amorphous InGaZnO4 (cooled at 3 K/ps), Ga atom (bonded to 4 O at 1.83 to 1.85 Å), defect-free, quenched sample 1 by LAK on r²SCAN geometries (remark: such values missed their lab check; a learned potential made the glass) => quadrupole coupling C_Q of ⁷¹Ga 23.4 MHz